Computed values

When an O atom (bonded to 1 In, 1 Ga and 1 Zn; 3.49 Å from the defect) at interstitial H (charge +1; as a hydroxyl; nearest metals Ga at 2.6 Å, In at 2.8 Å, Ga at 2.9 Å, Zn at 3.0 Å and Zn at 3.4 Å) in amorphous InGaZnO4 of low density (4.75 g/cm³) is calculated with HSE06 on r2SCAN geometries (remark: such values missed their lab check; a learned potential made the glass), the ¹⁷O QCC (C_Q) is 4.97 MHz.